Computed values

tetragonal ordered Mg₀.₆Zn₀.₄Se (I4̄m2) | DFT-PBEsol (remark: doubtful: two programs disagree under PBEsol) | birefringence n∥ − n⊥ relative to the optic axis: -0.041